DFT results

| crystal | system | method | remark | NQCC C_Q for Ga-71 [MHz] |
|---|---|---|---|---|
| amorphous oxide of Ga and Zn in the atomic ratio 5:1 | Ga atom (bonded to 4 O; 3.16 Å from the defect) at an O vacancy holding one H (charge +1; as H on metal; the missing O was bonded to 2 Ga and 1 Zn; nearest metals Ga at 1.6 Å, Zn at 2.3 Å, Ga at 2.8 Å, Ga at 2.8 Å and Ga at 3.2 Å) | HSE06 on r2SCAN geometries | such values missed their lab check; a learned potential made the glass | -11.8 |